Calculated properties

Q: What does harmonic transition-state theory on RPBE//rev-vdW-DF2 give for the reaction TiCp2* + H* → Ti(Cp)* + CpH* on Si-terminated C49-TiSi2(021) (axes a < c < b) (remark: the saddle is only one stage's, and another may be higher; DFT didn't follow the whole path)?
A: The log10(k_rev/s⁻¹) at 300 °C, per site at unit coverages is -1.5.

Q: What does r²SCAN ΔSCF on r²SCAN+rVV10 geometries give for an O atom (in Cl2MoO2; bonded to Mo, and to Ga of the surface) of reacted MoO2Cl2 (turned into Cl2FMoO2 (with F from the slab, on F and Ga)) on GaN(10-10), with one F on each top Ga and one H on each top N (coverage 1.01 per nm²) (remark: its lab check passed, but had no case like this; other products may be lower)?
A: The O 1s core ionization energy (relative to the vacuum level of the surface with no adsorbate, calibrated using one experimental peak) is 537.02 eV.

Q: What does r2SCAN give for a vacancy of O next to a vacancy of O in HfSiO4 (space group I41/amd) (charge +2, atom: Hf with 6 O at 2.09 to 2.15 Å, 2.4 Å from the defect) (remark: the vacancy's electrons may be shared out unevenly)?
A: The ground-state Bader charge of Hf is 2.66 e and the change in Hf Bader charge relative to the perfect crystal is -0.08 e.

Q: What does r2SCAN give for an O atom (bonded to 4 Ga; 2.47 Å from the defect) at an O vacancy with one H 3.6 Å away (charge -1; as H on metal; the missing O was bonded to 1 In and 2 Ga; the metals nearest to the vacant site are In at 1.5 Å, Ga at 1.7 Å, In at 2.5 Å, Ga at 3.0 Å and Ga at 3.3 Å) in amorphous In-Ga mixed oxide with a molar In-to-Ga ratio of 1:2 (remark: not checked against measurements; a learned potential made the glass; metals trap two of the electrons, and in HSE06 such forms are almost never as stable as charge +1; without the cell's charged background, about 0.2 eV higher per unit of positive charge; with the core hole its sign may differ)?
A: The initial-state oxygen 1s core-electron binding energy minus its mean value in the film without defects is 0.12 eV and the initial-state contribution to the O 1s binding energy shift, referenced to the same atom with no defect present is -0.41 eV.

Task: estimate the DD-PBE0 on HSE06 geometries result for Ge on the Si site adjacent to P on the Si site (Ge_{Si}–P_{Si}) in beta-Si3N4 (charge 0, spin 1/2, about C1 symmetry, nucleus: Si with 4 N at 1.72 to 1.74 Å, 5.93 Å from the atom with the most spin) (remark: this charge is never the stable one; the isotropic part lacks core polarization).
Answer: isotropic hyperfine interaction with the ²⁹Si nucleus -25.2 MHz and b(²⁹Si) (A∥ = a + 2b) -1.38 MHz

Task: estimate the r²SCAN molecular dynamics result for the recoil ejection of O from the surface of chlorinated m-HfO2(-111) with 2.3 singly coordinated and 6.9 bridging Cl per nm² (50° off-normal (outward) kick at a random open azimuth to the O with 3 O-Hf bonds to the surface, height 2.20 Å below the highest atom, 14.02 eV, one trajectory, 1.31 nm² cell, 0 K) (remark: may be off, as the trajectory didn't conserve energy well).
Answer: spin moment inside the atomic spheres of the oxygen at 6.41 fs 0.00 μB, spin moment inside the atomic spheres of the oxygen at 12.99 fs 0.00 μB, spin moment inside the atomic spheres of the oxygen at 22.59 fs 0.00 μB, spin moment inside the atomic spheres of the oxygen at 36 fs 0.00 μB, spin moment inside the atomic spheres of the oxygen at 49.25 fs 0.00 μB and spin moment inside the atomic spheres of the oxygen at 69.83 fs 0.00 μB

Task: estimate the RPBE//r²SCAN+rVV10 result for the unpassivated VN(100) surface (0.67 nm² surface cell) (remark: its electronic state is in doubt).
Answer: electronic work function 3.50 eV

Q: What does r2SCAN give for an O atom (bonded to 3 Ga; 3.91 Å from the defect) at interstitial H (charge -1; as a hydroxyl; nearest metals Ga at 2.4 Å, Ga at 2.5 Å, Ga at 2.8 Å, Ga at 3.0 Å and Ga at 3.0 Å) in Ga2O3 in the amorphous phase (remark: such values missed their lab check; a learned potential made the glass; metals trap two of the electrons; includes a lasting rearrangement of the glass)?
A: The C_Q(¹⁷O) is 6.05 MHz and the EFG asymmetry parameter η is 0.48.

Q: What does PBEsol on rescaled r²SCAN geometries give for interstitial O in TaSi2 (space group P6222) (under 1 bar each of H2O and H2, if no compound forms) (remark: not checked against measurements)?
A: The common logarithm of the equilibrium O-to-host atom ratio in solid solution at 100 °C is -34.2, the common logarithm of the equilibrium O-to-host atom ratio in solid solution at 400 °C is -19.8 and the common logarithm of the equilibrium O-to-host atom ratio in solid solution at 800 °C is -13.0.

Q: What does rev-vdW-DF2 give for the band of the Ru-O stretch of O bonded to Mo and Ru (the lower in wavenumber of 2 such; one mode per cell) at the reacting site before the step MoO2Cl* → MoO2* + Cl* (earlier: MoO2Cl2 dissociates at its bond to Cl) on clean Ru(0001) surface (cell area 1.0 nm²)?
A: The average bond length for the stretching mode is 2.087 angstrom.

Task: estimate the ωB97M-V//ωB97X-D3(BJ) result for the gas-phase dissociation La(SiMe3)Cl2⁺ → LaCl2 + SiMe3⁺ (remark: not checked against measurements).
Answer: reaction energy for dissociation at 0 K 1.57 eV

Q: What does r²SCAN on r²SCAN+rVV10 geometries give for a surface O atom (bonded to H and Zn, and to Ga of the adsorbate; 0.4 Å above the adsorbate-free surface's top heavy atom) beside the adsorbed product of the step O-H* + O-GaMe2* → (O)2GaMe* + CH4 (earlier: GaMe3 binds at O-H and loses Me as CH4) on hydroxylated (0001) surface of wurtzite ZnO with 5.6 bridging OH groups per nm² (coverage 0.92 × 10¹⁴ cm⁻²) (remark: the slab has an unscreened polarization field; the product may have lower forms)?
A: The Bader charge on O in the ground state is -1.30 e and the Bader charge on O in the core-hole state, including the charge of the hole is -0.82 e.

Task: estimate the ωB97M-V/SMD//B3LYP-D4 with 12 explicit outer waters plus a DLPNO-CCSD(T) correction found without them result for the reaction [Ru(NO3)(H2O)5]⁺ + NO3⁻ ⇌ [Ru(NO3)2(H2O)4] + H2O in water (ligand, in any protonation state: nitrate) (remark: the same calculation in ωB97M-V/SMD missed its lab check; the method's mean absolute error on like measurements is 2.3 log units).
Answer: base-10 logarithm of the binding constant K at 25 °C 0.1

Q: What does PBEsol ΔSCF on HSE06 geometries give for an O atom (bonded to 3 In at 2.17 to 2.42 Å and 1 Hf at 2.21 Å; 5.0 Å from the defect's centre; 1.1 Å into the amorphous In3GaZn2O8 from the interface) at an O vacancy (charge 0; 0.1 Å into the amorphous HfO2 from the interface) in a stack of a-HfO2/a-In3GaZn2O8 stack (remark: atoms' shifts narrowly missed their lab check; one small model of the interface)?
A: The O 1s chemical shift relative to the same atom in the absence of the defect is 0.04 eV, the initial-state term of ΔE_B(O 1s) relative to the same atom in the defect-free model is 0.05 eV and the contribution of final-state screening to the oxygen 1s XPS shift compared with the same atom without the defect is -0.01 eV.

Q: What does r²SCAN ΔSCF on r²SCAN+rVV10 geometries give for a C atom (bonded to 3 F, and to Ti of the surface) of intact adsorbed CF3 on bare, unpassivated (100) TiN (coverage 0.86 × 10¹⁴ cm⁻²) (remark: not checked against measurements)?
A: The C 1s BE shift from C with 4 bonded H neighbors in CH4 vapor (WF of the adsorbate-free surface added) is 1.49 eV, the carbon 1s chemical shift (initial-state part, relative to carbon bonded to 4 H in CH4 vapour, after adding the work function of the surface without adsorbates) is 4.75 eV and the final-state (FS) term of the C 1s CLS (ref. C bound to 4 H in CH4 gas, adsorbate-free surface WF added) is -3.26 eV.

Task: estimate the binary-encounter-Bethe (BEB) theory on G0W0 levels//ωB97X-D3(BJ) result for gaseous MoFCl5 (name: pentachlorofluoromolybdenum) (remark: not checked against measurements).
Answer: total electron ionization cross section at 12 eV 0.230 Å², total electron ionization cross section at 15 eV 2.84 Å², total electron ionization cross section at 20 eV 8.29 Å², total electron ionization cross section at 30 eV 15.5 Å², total electron ionization cross section at 50 eV 21.4 Å² and total electron ionization cross section at 70 eV 22.6 Å²

Task: estimate the r2SCAN result for F_i at the I2 fault lying in the (0001) plane in Hf (space group P63/mmc).
Answer: d_NN(F), lowest-energy fault site 2.296 angstrom, nearest-neighbor distance of F far from the fault 2.335 angstrom and relaxation volume far from the fault 6.0 Å³

Task: estimate the PBE0-D3(BJ)//ωB97X-D3(BJ) result for the product complex of the gas-phase protolysis Ni(CH2CHCH2)Cp + PH3 → Ni(PH2)Cp + CH3CHCH2 (singlet) (remark: not checked against measurements).
Answer: enthalpy at 298 K with respect to the infinitely separated reactants -57.5 kJ mol⁻¹

Q: What does r2SCAN give for an O atom (bonded to 1 In, 1 Ga and 1 Zn; to 2 In, 1 Ga and 1 Zn without the defect; 2.48 Å from the defect) at an O vacancy holding two H (charge 0; as two H on metals; the missing O was bonded to 4 In; nearest metals In at 2.1 Å, In at 2.2 Å, In at 2.3 Å, In at 2.4 Å and Ga at 3.2 Å) in amorphous multicomponent oxide with In, Ga and Zn cations in a mole ratio of 4:1:1 (remark: such values missed their lab check; a learned potential made the glass)?
A: The C_Q(¹⁷O) is 4.93 MHz and the EFG asymmetry parameter η is 0.75.

Q: What does rev-vdW-DF2 give for an ordered monolayer of the phosphonic acid C11H25O3P (R-PO(OH)2 → RPO3H* + H*, R = undecyl, H* on a surface anion) on bare SnO2(110) in the rutile structure (coverage 4.66 molecules nm⁻², 2 per surface cell) (remark: sensitive to the slab's thickness; not every molecule is bonded to the surface; a proton has passed between the heads, so the equation gives their average form)?
A: The gauche defect count of the molecular tails is 0 per cell, the average number of molecule–surface bonds is 1 per molecule and the mean O_ads–Sn_surf bond length is 2.08 angstrom.

Task: estimate the CCSD(T)//ωB97X-D3(BJ) result for the gas-phase dissociative electron attachment e⁻ + BMe2(OSiMe3) → BMe(OSiMe3)⁻ (rearranged) + CH3 (remark: not checked against measurements).
Answer: thermodynamic threshold energy at 0 K 3.02 eV

Q: What does r2SCAN give for a vacancy of Te next to interstitial H in zinc-blende CdTe (space group F-43m) (charge +1, C2v symmetry, atom: the defect's H, with 2 Cd as neighbours)?
A: The maximum eigenvalue of the atom's 3×3 on-site Hessian block (all other atoms frozen) is 4.50 eV/Å², the intermediate principal value of the onsite force-constant tensor Φ_ii (all other atoms clamped) is 1.60 eV/Å², the on-site IFC (softest axis, other atoms fixed) is 0.95 eV/Å² and the decrease in harmonic zero-point energy on replacing hydrogen with deuterium is 41 meV.

Q: What does r²SCAN molecular dynamics give for the recoil ejection of H from the surface of hydroxylated MgO(111), with 13.1 bridging OH per nm² (kick along the outward normal to the H atom, which has 1 H-O bond to the surface and is outermost, 0.91 nm² cell at 0 K, one trajectory after a recoil of 5.644 eV)?
A: The peak retarding force on the recoiling hydrogen atom is 6.30 eV/Å, the upward displacement of the H atom at maximum force is 0.35 angstrom, the polar angle of the outgoing velocity as the H comes free is 1 deg, the kinetic energy of the outgoing hydrogen atom transverse to the surface normal as it comes free is 0.00 eV, the kinetic energy in the slab upon escape of the hydrogen atom is 0.07 eV and the largest substrate-atom displacement u_max at the instant the emitted H gets clear is 0.17 angstrom.

Q: What does HSE06 give for Ge on the Al site adjacent to Hf on the Al site (Ge_{Al}–Hf_{Al}) in wurtzite AlN (space group P63mc) (most stable geometry for each charge state) (remark: not checked against measurements)?
A: The relaxation volume in charge state 0 is 14.5 Å³, the strain derivative of the formation energy in charge state 0 under tensile biaxial strain in the (001) plane is -239 meV/%, the lowest slope of formation energy vs. tensile strain among defect orientations, uniaxial stress along [100], charge 0 is -99 meV/% and the strain sensitivity of the defect formation energy under [100] uniaxial tensile stress, signed maximum over orientations (q = 0) is -78 meV/%.

Q: What does r²SCAN+rVV10 give for the band of the skeletal bend at C bonded to three C and Ru (2 modes per cell) at the reacting site before the step O-Ru(EtCp)* + N2H4 → O-Ru(NHNH2)* + EtCpH (earlier: Ru(EtCp)(dmpd) binds at O-H and loses dmpd as Hdmpd; dmpd = 2,4-dimethylpentadienyl) on α-cristobalite SiO2(101) surface with 4.9 single silanol groups per nm² (cell area 1.6 nm²) (remark: such values missed their lab check in r2SCAN+rVV10)?
A: The harmonic vibrational frequency of the band's lowest mode is 600 1/cm and the ν̃_harm of the band's highest-wavenumber component is 630 1/cm.

Q: What does PBEsol on HSE06 geometries give for C on the N site adjacent to Si on the B site (C_{N}–Si_{B}) in c-BN (charge +1, spin 1/2, about C3v symmetry, nucleus: Si with 3 N at 1.69 Å and 1 C at 1.74 Å, part of the defect, 1.74 Å from the atom with the most spin) (remark: probably depends on the cell's size)?
A: The Voronoi atomic spin population ρ is 0.038 electrons.

Q: What does r²SCAN+rVV10 give for trisilylamine adsorbed on chlorinated rutile TiO2(110), with 2.6 terminal Cl and 2.6 bridging Cl per nm² (molecular adsorption, coverage 0.87 nm⁻²) (remark: not checked against measurements; depends on the slab's thickness; at best metastable, as a reacted form is lower in r2SCAN+rVV10)?
A: The E_ads (negative for stable adsorption) is -0.94 eV.

Q: What does HSE06 give for Cd on C's site in C (space group Fd-3m) (charge -1, spin 1/2, about C3v symmetry, nucleus: C with 4 C at 1.52 to 1.54 Å, 3.67 Å from the atom with the most spin, mean of 3 alike)?
A: The isotropic ¹³C hyperfine coupling constant is 6.65 MHz, the b(¹³C) (where A∥ = a + 2b) is 1.29 MHz, the Voronoi atomic spin population ρ is 0.008 electrons, the N_s↑ − N_s↓ in the atom's PAW sphere is 0.001 electrons and the N_p↑ − N_p↓ in the atom's PAW sphere is 0.005 electrons.

Q: What does HSE06 on r²SCAN geometries give for an O atom (bonded to 3 In, 1 Ga and 1 Zn at 1.96 to 2.47 Å) in amorphous multicomponent oxide with In, Ga and Zn cations in a mole ratio of 3:2:1 (undefected host, quenched structure no. 4) (remark: such values missed their lab check; a learned potential made the glass)?
A: The C_Q(¹⁷O) is -2.44 MHz.

Task: estimate the RPBE result for a regular Si-N bond near the interface of Si3N4 on the polar faces of Al0.25Ga0.75N (1.1 Å into the amorphous Si3N4 from interface 2, the N face, (000-1), of Al0.25Ga0.75N against Si3N4, total charge 0, reaction: Si-N + H2O → Si-OH + H-N) (remark: one path at one site in one model; the bonds that change differ from those named; an end point may not be fully relaxed; may include a change elsewhere in the stack; more than one step, with one saddle converged; not checked against measurements).
Answer: apparent activation energy relative to the separated neutral site and gas-phase H2O 2.74 eV

Task: estimate the r2SCAN result for an O atom (bonded to 3 Ga at 1.83 to 1.89 Å) (the higher in coupling of 2 such) in amorphous Ga-Zn mixed oxide with a molar Ga-to-Zn ratio of 5:1 (undefected host, quenched structure no. 6) (remark: such values missed their lab check; a learned potential made the glass).
Answer: C_Q(¹⁷O) 6.13 MHz and EFG asymmetry parameter η 0.49

Task: estimate the HSE06 result for a Si atom (bonded to 3 Si at 2.35 to 2.42 Å; 0.0 Å from the defect's centre; 0.6 Å into the Si from the Si/SiO2 interface at the channel's upper face) at a Si dangling bond (backed by three Si) (charge 0; spin moment 1 μB; 0.6 Å into the Si from the Si/SiO2 interface at the channel's upper face) in a stack of Si(001)/SiO2/Hf0.5Zr0.5O2 stack (remark: one small model of the interface).
Answer: ground-state intrinsic atomic orbital (IAO) charge on the silicon atom -0.04 e